Task: estimate the r2SCAN+rVV10 result for C16H14Cl2N2O2 (P-1, no. 2).
Answer: electron mass (at 29° from [1−10]) 3.3 m_e, electron mass (at 2° from [110]) 3.8 m_e and electron mass (along c) 46 m_e

Task: estimate the r2SCAN+rVV10 result for NaTc12Br25 (P-1, no. 2).
Answer: electron mass (at 2° from [01−1]) 1.6 m_e, electron mass (at 21° from a) 17 m_e and electron mass (at 3° from [1−1−1]) 24 m_e

Q: What does r2SCAN+U+rVV10 give for CsCrI3 (Pbcn)?
A: The electron mass (along b) is 2.4 m_e and the electron mass (along a) is 5.2 m_e.

Q: What does r2SCAN give for LiBaGdO3 (Cmcm, no. 63)?
A: The electron mass (along a) is 0.36 m_e, the electron mass (along b) is 0.78 m_e and the electron mass (along c) is 1.1 m_e.